DFT results

RPBE ΔSCF on r2SCAN+rVV10 geometries gives a surface W atom (bonded to 10 W, and to Si of the adsorbate; level with the adsorbate-free surface's top heavy atom; W-W 2.70 to 3.19 Å, W-adsorbate Si 2.75 Å) beside reacted SiI4 (split into Si (on W) and 4 × I (on W)) on bare W(110) (coverage 0.88 per nm²) (remark: its lab check passed, but had no case like this; other products may be lower) a binding energy of the W 4f7/2 photoemission line (zero at the Fermi level, calibrated using one measured line) of 31.25 eV and a XPS chemical shift of W 4f7/2 from the substrate component of -0.14 eV.